DFT results

Crystal	Case	Functional	Remark	ΔE_B(O 1s, initial state) with respect to the pristine-film O average [eV]	Initial-state contribution to the O 1s binding energy shift, referenced to the same atom with no defect present [eV]
amorphous indium-gallium oxide (2:1 In:Ga)	O atom (bonded to 3 In and 1 Ga; 3.28 Å from the defect) at an O vacancy with one H 2.6 Å away (charge -1; as H on metal; the missing O was bonded to 2 In and 1 Ga; the metals nearest to the vacant site are In at 1.4 Å, In at 1.9 Å, Ga at 2.2 Å, In at 3.4 Å and In at 3.4 Å)	r²SCAN	not checked against measurements; a learned potential made the glass; metals trap two of the electrons, and in HSE06 such forms are almost never as stable as charge +1; without the cell's charged background, about 0.2 eV higher per unit of positive charge; with the core hole its sign may differ	0.13	-0.11
non-crystalline In–Ga–Zn oxide with [In]:[Ga]:[Zn] = 5:1:6	O atom (bonded to 1 In and 3 Zn; 2.91 Å from the defect) at an O vacancy holding one H (charge -1; as H on metal; the missing O was bonded to 1 In and 2 Zn; nearest metals Zn at 1.9 Å, Zn at 2.0 Å, In at 2.4 Å, In at 2.7 Å and Zn at 2.8 Å)	r²SCAN	not checked against measurements; a learned potential made the glass; metals trap two of the electrons, and in HSE06 such forms are almost never as stable as charge +1; without the cell's charged background, about 0.2 eV higher per unit of positive charge; with the core hole its sign may differ	-0.07	-0.01